Calculated properties

formula, space group, functional, remark, excess enthalpy over a mechanical mixture of Pm MgPt₃N₃F₃ and Pm MgPd₃N₃F₃ [meV/atom]
Pt₂PdMgN₃F₃, #6, LDA, doubtful: it includes the strain energy of another functional's geometry, -58.09